Relaxed structures from a DFT study of Ti at the coincidence interface of Ir(111) with Al-terminated α-Al2O3(0001)

They can include metastable forms and reference structures, such as a clean host or a free molecule. Learned potentials proposed many of the starting structures, and made any amorphous part.

A slab (Al32Ir71O48Ti), relaxed in r2SCAN with the first 28 atoms held:
152
Lattice="8.1561 4.7089 0 -8.1561 4.7089 0 0 0 33.25" pbc="T T F"
O 1.308 0.858 13.185
O 0.092 3.149 13.185
O 2.684 3.057 13.185
O -2.77 3.213 13.185
O 5.386 3.213 13.185
O -1.394 5.411 13.185
O 6.762 5.411 13.185
O -3.986 5.504 13.185
O 4.17 5.504 13.185
O 1.308 5.567 13.185
O 2.684 7.766 13.185
O 0.092 7.858 13.185
Al -1.357 2.355 13.699
Al -5.436 4.709 13.699
Al 2.721 4.709 13.699
Al -1.357 7.064 13.699
Ir 1.307 0.819 15.738
Ir 2.719 3.075 15.738
Ir -2.771 3.173 15.738
Ir 0.058 3.17 15.738
Ir 5.385 3.173 15.738
Ir -1.359 5.43 15.738
Ir 6.797 5.43 15.738
Ir -4.02 5.525 15.738
Ir 1.307 5.528 15.738
Ir 4.136 5.525 15.738
Ir 2.719 7.784 15.738
Ir 0.058 7.879 15.738
Al 0.002 0 6.497
Al -4.076 2.355 6.497
Al 4.08 2.355 6.497
Al 0.002 4.709 6.497
O 2.613 1.553 6.672
O 0.041 1.671 6.672
O 1.429 3.84 6.672
O -1.465 3.908 6.672
O 6.691 3.908 6.672
O -4.037 4.026 6.672
O 4.119 4.026 6.672
O -2.649 6.194 6.672
O 5.507 6.194 6.672
O 2.613 6.262 6.672
O 0.041 6.38 6.672
O 1.429 8.549 6.672
Al -1.357 2.355 7.565
Al -5.435 4.709 7.565
Al 2.721 4.709 7.565
Al -1.357 7.064 7.565
Al 1.361 2.355 7.828
Al -2.717 4.709 7.829
Al 5.439 4.709 7.828
Al 1.361 7.064 7.828
O -1.354 0.888 8.833
O -2.629 3.085 8.833
O -0.089 3.091 8.833
O -5.432 3.243 8.833
O 2.724 3.243 8.833
O -6.707 5.439 8.833
O -4.167 5.445 8.833
O 1.449 5.44 8.833
O 3.989 5.445 8.833
O -1.354 5.597 8.833
O -2.629 7.794 8.833
O -0.089 7.8 8.833
Al 0.002 0 9.714
Al -4.076 2.355 9.714
Al 4.08 2.355 9.714
Al 0.002 4.709 9.714
Al -1.357 2.355 10.163
Al -5.435 4.709 10.163
Al 2.721 4.709 10.163
Al -1.357 7.064 10.163
O 0.006 1.463 11.034
O 2.812 1.628 11.033
O -4.072 3.817 11.034
O 4.085 3.817 11.034
O -1.267 3.982 11.034
O 1.266 3.974 11.034
O 6.889 3.982 11.034
O 0.007 6.171 11.034
O -2.812 6.329 11.033
O 2.812 6.337 11.034
O 5.344 6.329 11.034
O 1.266 8.683 11.033
Al 1.362 2.355 12.015
Al -2.717 4.71 12.015
Al 5.439 4.709 12.015
Al 1.361 7.064 12.015
Al 0.002 0 12.284
Al -4.076 2.355 12.284
Al 4.08 2.355 12.284
Al 0.002 4.709 12.284
Ir -4.078 2.356 17.945
Ir -1.358 2.354 17.914
Ir 4.076 2.352 17.947
Ir -5.437 4.712 17.914
Ir 0.001 4.708 17.945
Ir 2.72 4.712 17.919
Ir -1.36 7.063 17.914
Ir 1.363 2.353 17.955
Ir -2.716 4.708 17.96
Ir 5.438 4.709 17.954
Ir 1.361 7.065 17.954
Ir -0.001 9.416 17.952
Ir -2.717 1.571 20.129
Ir 0.003 1.571 20.136
Ir -6.794 3.927 20.136
Ir -4.078 3.927 20.136
Ir -1.355 3.923 20.138
Ir 1.363 3.924 20.135
Ir 4.078 3.924 20.136
Ir -5.435 6.279 20.148
Ir -2.719 6.28 20.135
Ir 0.001 6.279 20.13
Ir 2.721 6.28 20.138
Ir -1.358 8.633 20.138
Ir -0.009 3.148 22.349
Ir 5.451 3.147 22.349
Ir 2.722 7.836 22.349
Ir -1.351 0.794 22.375
Ir 1.363 0.787 22.383
Ir -2.726 3.141 22.374
Ir 2.721 3.138 22.384
Ir -4.077 5.496 22.384
Ir -1.362 5.503 22.374
Ir 1.358 5.486 22.375
Ir 4.085 5.487 22.375
Ir 0.013 7.85 22.375
Ir 0.008 0.004 24.593
Ir 1.384 2.344 24.631
Ir 4.062 2.344 24.627
Ir -1.355 2.366 24.567
Ir -5.434 4.734 24.624
Ir -2.721 4.713 24.595
Ir -0.005 4.705 24.57
Ir 2.722 4.704 24.59
Ir 5.447 4.704 24.572
Ir -1.358 7.074 24.567
Ir 1.372 7.061 24.573
Ir 4.072 7.061 24.571
Ir -0.007 1.551 26.748
Ir -4.051 3.927 26.747
Ir 1.376 3.947 26.748
Ir 4.069 3.943 26.748
Ir -2.705 6.263 26.748
Ir 1.341 8.638 26.747
Ir -2.713 1.572 26.761
Ti 2.723 1.573 26.837
Ir -1.346 3.92 26.754
Ir 0.004 6.281 26.761
Ir 2.723 6.291 26.753
Ir -1.366 8.628 26.755
